| Formula | Symmetry | Functional | Formation energy per atom [eV per atom] |
|---|---|---|---|
| SrCaMgH₆ | P3m1 | PBEsol | -0.47 |